Compound; Space group; Case; Method; Remark; Result
wurtzite GaN with B on 8.33% of the cation sites; -; (0001) film at +1% biaxial strain, one quasi-random Ga44B4N48 cell, uniform polarization reversal through the layered hexagonal structure; PBEsol; not checked against measurements; "polarization switching barrier 435.1 meV per formula unit; end-point energy difference of the switching path (final minus initial) at fixed dopant arrangement 0.0 meV per formula unit"
HfO2; Pca21, no. 29; vacancy on the hafnium sublattice neighboring a hydrogen interstitial defect, charge -3, C1 symmetry, local vibrational mode: the 2nd highest of 2, a bend or wag of H across its bond to O; r²SCAN; -; "ν_harm 859 cm⁻¹; harmonic vibrational frequency with ¹⁸O substituted for ¹⁶O at an O site 0.97 Å from the defect H atom 853 cm⁻¹"
β-Si3N4(0001) terminated with 6.0 NH2 and 6.0 NH groups per nm²; -; "reaction N-SiHCl2* + NH3 → N-SiHCl(NH2)* + HCl (co-reactant's ligand exchange; following N-H* + SiHCl3 → N-SiHCl2* + HCl; the grafted Si is bonded to one NH of the surface), 1.50 nm² supercell"; transition-state theory on ωB97M-V//r2SCAN+rVV10 with a CCSD(T) cluster correction; "r2SCAN+rVV10 missed its lab check on barriers; the products lie above the transition state"; "log₁₀ of the rate of crossing the barrier from the gas, per free site, in s⁻¹, at p = 1 Torr and T = 100 °C 0.2; log₁₀ of the rate of crossing the barrier from the gas, per free site, in s⁻¹, at p = 1 Torr and T = 200 °C 0.6; log₁₀ of the rate of crossing the barrier from the gas, per free site, in s⁻¹, at p = 1 Torr and T = 300 °C 0.9; log₁₀ of the rate of crossing the barrier from the gas, per free site, in s⁻¹, at p = 1 Torr and T = 400 °C 1.1; log10 k (s⁻¹) for barrier crossing from the adsorbed state, 100 °C 9.2; log10 k (s⁻¹) for barrier crossing from the adsorbed state, 200 °C 10.2"
Nb; Im-3m, no. 229; Mg solute atom at an Nb lattice site, coherent TB on (112),, after a lateral shift from the ideal structure; RPBE on r2SCAN geometries; "not checked against measurements; the reference site may not be converged"; E_seg at the site nearest the fault plane, negative for binding -0.110 eV
a single Mo adatom on Co(0001) with Sb in a quarter of its top layer; -; -; RPBE; "the adatom is metastable, as it's lower once it enters or rearranges the surface; the added element's arrangement is assumed"; "shortest distance to an Co atom at the most stable adsorption site 2.32 Å; zad − z_top(clean) at the lowest-energy site 0.81 Å; Bader charge at the most stable site 0.37 e; adatom local spin magnetic moment, magnitude, by Hirshfeld analysis at the energetically most favorable site 0.68 μ_B"
ScF3(100) at its fivefold site; -; reaction Sc(HCOO)2* + F* + HCOOH(g) → Sc(HCOO)3* + HF(g) at a top Sc atom (originally bonded to 5 F), 1.62 nm² supercell; HSE06-D3(BJ)//r2SCAN+rVV10; "not checked against measurements; a state may be metastable"; ligand uptake energy (negative = exothermic) 0.30 eV
polar orthorhombic (Pca21) Hf0.5Zr0.5O2 with Ce on 6.25% of the cation sites; -; stress-free, one quasi-random Hf15Zr15Ce2O64 cell; r2SCAN+rVV10; -; "unit-cell edge length a 5.270 Å; b-axis lattice constant 5.067 Å; cell parameter c 5.091 Å"
reaction CH3* → CH2* + H* on Al-terminated θ-CuAl2(001) precovered with 4.1 CH3 per nm²; -; supercell area of 1.46 nm²; harmonic transition-state theory on r2SCAN+rVV10//rev-vdW-DF2; "the same calculation in rev-vdW-DF2 missed its lab check on clean surfaces' barriers; the surface itself rearranges"; "log10(kf/s⁻¹) at 200 °C -3.1; log10(kf/s⁻¹) at 300 °C -0.4; log10(kf/s⁻¹) at 400 °C 1.6; log10 of the reverse rate constant in s⁻¹ at 300 °C, per site at unit coverages -2.8"
CF2 adsorbate on an a-Si2N2O slab (areal densities in nm⁻²: NH2 = 1.7, OH = 3.4, NH = 3.4); -; coverage 0.85 × 10¹⁴ cm⁻², molecular state; r2SCAN+rVV10; "one small patch, and a learned potential made the glass; the surface is metastable, as it has a lower form; at best metastable, as a reacted form is lower in r2SCAN+rVV10"; "shortest bond length between an C atom of the adsorbate and an N atom of the surface 1.59 Å; shortest donor-H-to-acceptor distance in O-H···F hydrogen bonds from the surface 1.99 Å; largest change in carbon-fluorine bond length on adsorption 0.102 Å"
4H-SiC; P63mc; C on Si's site next to interstitial H, 4H polytype, charge -1, Cs symmetry, local vibrational mode: the highest of 3, mainly a stretch of C-H; r²SCAN; -; "fraction of the mode's kinetic energy localized on the defect's H atom 0.93; fraction of the mode's kinetic energy localized on the defect's C atom 0.07; angle between the c axis and the displacement of the defect H atom 71 °"
an adatom of Na on free-standing monolayer 1T-HfS2; -; -; HSE06; "depends on the cell's size; not checked against measurements"; binding energy of the free neutral atom to the sheet (positive if bound) 2.08 eV
isolated slab of 5 cation layers cleaved from bulk Fm-3m fluorite CeO2 parallel to (111); -; 1 O removed per 51 Å² of each surface, with 2 F added in place of each; one-shot HSE06 on r2SCAN+rVV10 orbitals and geometries; "not checked against measurements; one-shot gaps come out too wide in this compound; the k-mesh can miss a band edge"; mean electron affinity χ of the two faces, referenced to the bulk conduction band minimum 3.93 eV
amorphous Al2O3 with 7.2×10¹⁴ OH/cm²; -; "reaction [C5H7O2]* + Mo(NtBu)2(NMe2)2 → NMe2* + [C5H7O2]Mo(NtBu)2(NMe2) (Mo(NtBu)2(NMe2)2 = bis(tert-butylimido)bis(dimethylamido)molybdenum) at a full inhibitor layer of acetylacetone (enol) (bound by Hacac + OH* → C5H7O2* + H2O; 3.6 per nm²), surface cell area 1.11 nm²"; HSE06-D3(BJ)//r2SCAN+rVV10; "not checked against measurements; a lower path may exist; crowded by its periodic images; from a constrained structure, not a true saddle; one patch of a glass that a learned potential made; the slab has a lower form"; activation barrier from the adsorbed state 6.57 eV
CTi; Fm-3m, no. 225; vacancy-mediated migration of cobalt, substitutional on the Ti site, paired with V_Ti; RPBE on r2SCAN geometries; "not checked against measurements; an upper bound; a lower path may be missing; activation energies built on it missed their lab check"; "Em (3D) 5.48 eV; highest saddle-point energy for solute jumps, relative to the most stable solute–vacancy pair 3.88 eV"
surface reaction SiFN(CH3)2_ads → N(CH3)2_ads + SiF_ads on TaSi2(10-12), Si termination; -; -; r2SCAN+rVV10//rev-vdW-DF2; not checked against measurements; surface reaction energy ΔE, each adsorbate in its own cell -0.22 eV
niobium- and nitrogen-doped tetragonal ZrO2 (space group P42/nmc) with Nb on 6.25% of the cation sites and N on 3.12% of the anion sites; -; zero external stress, random alloy modelled by one Zr30Nb2O62N2 SQS; r2SCAN+rVV10; -; "mean Nb charge state from Bader partitioning, positive for electron loss 2.73 e; mean Zr charge state from Bader partitioning, positive for electron loss 2.69 e; mean O charge state from Bader partitioning, positive for electron loss -1.34 e; mean N charge state from Bader partitioning, positive for electron loss -1.55 e"
amorphous InGaZnO4; -; "Ga atom (bonded to 4 O; 3.94 Å from the defect) at an O vacancy holding one H (charge +1; as H on metal; the missing O was bonded to 1 In and 3 Zn; nearest metals Zn at 1.8 Å, Zn at 2.0 Å, In at 2.2 Å, Zn at 2.6 Å and Ga at 3.3 Å)"; r²SCAN; "not checked against measurements; a learned potential made the glass; without the cell's charged background, about 0.2 eV higher per unit of positive charge; with the core hole its sign may differ"; "initial-state chemical shift of the Ga 1s binding energy from its mean in the defect-free film -0.51 eV; Ga 1s binding energy shift in the initial-state approximation, relative to the same atom without the defect 0.04 eV"
bond cleavage in isolated CoCl(CO)3⁻ giving CoCl(CO)2⁻ + CO; -; -; ωB97M-V//ωB97X-D3(BJ); "not checked against measurements; spin-contaminated"; ΔE of dissociation at 0 K 0.95 eV
gas-phase reaction MoO2Br2 + SiH(OSiH3)3 → MoH(O)(OSi(OSiH3)3)Br2; -; "second reactant: a molecular model of a hydride; surface modeled: silica"; PBE0-D3(BJ)//ωB97X-D3(BJ); not checked against measurements; activation enthalpy at 298 K relative to the separated reactants on the singlet surface 51.8 kJ/mol
aqueous Ge-O scission with HF2⁻ as the etching species (GeCl2(OH)-OGeH3 cluster for GeO2); -; 1 M etchant, 3 more waters treated explicitly, associative channel; ωB97M-V/C-PCM//B3LYP-D4; this method missed its lab check; "ΔG of the reactant complex vs. separated reactants (25 °C) 25.6 kJ/mol; ΔG_TS1 relative to the sum of the isolated reactants (Ge–F bond making, T = 25 °C) 29.7 kJ/mol; ΔG(INT1, adduct) at 25 °C relative to separated reactants -9.0 kJ/mol; Gibbs free energy change from the free reactants to the second transition state (formation of the Ge–F bond and 3 hydrogen transfers) at 25 °C 20.0 kJ/mol; Gibbs free energy of the second intermediate (adduct) relative to the separated reactants at 25 °C -29.0 kJ/mol; ΔG(TS3, Ge–O cleavage) vs. separated reactants at 25 °C 2.0 kJ/mol"
H2O on fluorinated monoclinic ZrO2(-111) with 18.0 F/nm²; -; coverage 0.75 × 10¹⁴ cm⁻², molecular state; RPBE-D3//r2SCAN+rVV10; "not checked against measurements; the surface is metastable, as it has a lower form; a bond of the surface opens"; adsorption energy, negative when adsorption is favourable -0.73 eV
single Cu adatom on Ge-substituted Ru(0001) (Ge in 1/4 of the top layer); -; -; r2SCAN+rVV10; "not checked against measurements; the slab's magnetism may be an artefact; the added element's arrangement is assumed"; Ed (hopping, easiest direction) 0.313 eV
a-InGaZnO (In:Ga:Zn = 3:1:2); -; mean spectrum of 8 random O atoms, defect-free, melt-quenched sample 3, broadened by 1 eV, energy scale aligned to the experimental peak of ZnO; r2SCAN with a full core hole; "such values missed their lab check; a learned potential made the glass"; "O K-edge absorption onset at a cross section of 0.25 Mb 531.84 eV; O K-edge XAS intensity-weighted average energy (IWAE, 528–548 eV) 538.47 eV; O K-edge absorption peak energy (single peak) 533.7 eV"
the reaction SiH2F2* → SiHF2* + H* on Si-terminated tetragonal MoSi2(112); -; -; RPBE//rev-vdW-DF2; not checked against measurements; surface reaction energy ΔE, each adsorbate in its own cell -1.03 eV
α-cristobalite SiO2(101) with 4.9 single silanols per nm²; -; "N atom (in C6H18N3O3Sn; bonded to 2 C and Sn; accepting an H bond from O; one of 3 alike) of the adsorbed product of the step O-Sn(NMe2)3* + O3 → O-Sn(NMe2)2(NMeCH2-OOOH)* (earlier: Sn(NMe2)4 binds at O-H and loses NMe2 as HNMe2), coverage 0.61 per nm²"; PBEsol ΔSCF on r2SCAN+rVV10 geometries; "not checked against measurements; the product may have lower forms"; N 1s CLS w.r.t. N coordinated to 2 C and 1 Sn in a free Sn(NMe2)4 molecule 1.15 eV
formation of cyclo[C(CH3)CH2CH2CH2CH2]* and H* from cyclo[CH(CH3)CH2CH2CH2CH2]* on the Rh(111) facet; -; -; optB88-vdW//rev-vdW-DF2; the same calculation in rev-vdW-DF2 missed its lab check; "transition-state energy relative to the adsorbed reactant 0.88 eV; apparent activation energy relative to the gas-phase reactant 0.01 eV"
Ga3Hf2; Fdd2, no. 43; after r2SCAN structural relaxation, unit cell with c < a < b; HSE06 + Boltzmann transport with a constant mean free path; the same calculation in r2SCAN missed its lab check; "initial slope dρ_H/dB of the ordinary Hall resistivity for B ∥ a at 295 K (negative if electron-like) 3.18 ×10⁻¹⁰ m³/C; weak-field ordinary Hall coefficient at 295 K with the magnetic field along the b axis 1.10 ×10⁻¹⁰ m³/C; 295 K low-field ordinary Hall coefficient (B along c, electrons negative, holes positive) 8.35 ×10⁻¹⁰ m³/C; directional mean of the ordinary Hall coefficient for ωcτ ≪ 1 at 295 K (RH < 0 for electrons) 4.21 ×10⁻¹⁰ m³/C"
Be2Cu; Fd-3m, no. 227; after r2SCAN structural relaxation; LAK; -; product of bulk resistivity and electron mean free path, ρ₀λ, for constant mean free path 13.4 ×10⁻¹⁶ Ω m²
CoCl(C2H4)⁺ + Cl + 2e⁻ channel in electron ionization of gaseous CoCl2(C2H4); -; -; r2SCAN-D4//ωB97X-D3(BJ); not checked against measurements; thermochemical threshold Eth(0 K) 11.29 eV
Sc substituting for Al at the asymmetric 35.4° grain boundary (1 -4 1)/(-11 -4 5) (Σ27) in L12 Al3Sc; -; lowest-energy configuration found, 1.88 antisites/nm²; PBEsol + Landauer transport; "the same calculation in r2SCAN missed its lab check on pure metals' clean boundaries; includes any change in the boundary's own structure"; ΔγGB (specific resistance change from the clean GB) 0.113 fΩ m²
an isolated pair of neutral Mn and Ta atoms; -; lowest electronic state found, spin-unrestricted; scalar-relativistic ωB97M-V; unlike r2SCAN's; "net number of unpaired spins at a separation of 0.4 Å 2; net number of unpaired spins at a separation of 0.7 Å 0.00; net number of unpaired spins at a separation of 2 Å 2"
CoSi2; Fm-3m, no. 225; random distribution of B on the Si sublattice, 2.9 defects per 100 lattice sites, i.e. 4% of the Si sublattice; PBEsol; -; "typical nearest-neighbor distance d(B–B) 4.16 Å; typical nearest-neighbor distance from B to Co 2.00 Å; typical nearest-neighbor distance from B to Si 2.28 Å; typical nearest-neighbor distance d(Co–Co) 3.63 Å; typical nearest-neighbor distance from Co to Si 2.27 Å; typical nearest-neighbor distance d(Si–Si) 2.57 Å"